Task: estimate the LDA result for Al₂AsSb (P4̄m2).
Answer: elastic constant C13 46.99 GPa, elastic constant C33 97.81 GPa and elastic constant C44 46.49 GPa

Task: estimate the PBE result for zinc tungstate (F4̄3m).
Answer: computed smallest direct gap 5.106 eV

Task: estimate the PBE result for WPdSi (I4mm).
Answer: density of states within about 0.2 eV of the Fermi level 0.924 states/eV per atom and mean Fermi velocity 3.184 10⁵ m/s

Task: estimate the PET-OMat-S (machine-learned potential) result for Ti4Nb4C5 (Cm).
Answer: lowest optical phonon at the zone centre (negative if imaginary) 177.2 cm⁻¹

Q: What does PET-OMat-S (machine-learned potential) give for GdRu₄Ga₈ (I4/mmm) ((001) biaxial strain, ε = +1.5%)?
A: The energy relative to the unstrained cell is 4.179 meV/atom and the mean in-plane stress, positive in tension is 2.719 GPa.

Task: estimate the PBE+D3(BJ) result for Ge₂CO₂ (I4̄m2) ((001) biaxial strain, ε = -0.8%).
Answer: lowest optical phonon at the zone centre (negative if imaginary) 160.6 cm⁻¹ and mean electronic relative permittivity 4.920

Task: estimate the PET-OMAD-S (machine-learned potential) result for Nb₃AsP₂ (Cm) (Cm ordered phase, 42% dissimilar pairs).
Answer: energy of formation -0.98 eV/atom

Task: estimate the SevenNet-0 (machine-learned potential) result for Cu₂InScO₄ (P3̄m1).
Answer: elastic constant C44 14.16 GPa, Poisson's ratio (Hill average) 0.382, longitudinal speed of sound in a polycrystal 5.687 km/s, transverse speed of sound in a polycrystal 2.483 km/s and elastic Debye temperature 349.5 K